LDA predicts that ordered Mg$_{0.5}$Zn$_{0.5}$F$_{2}$ (space group Cmmm) (biaxial ε$_{∥}$ = -0.75%, (001) plane) has a longest distance from Mg to its first shell of neighbours of 1.976 Å.
PBEsol predicts that MgV$_{2}$O$_{6}$ (space group C2/m) (uniaxially strained by +1.6% along [100]) has a longest distance from Mg to its first shell of neighbours of 2.186 Å and a mean transverse strain of -0.120 %.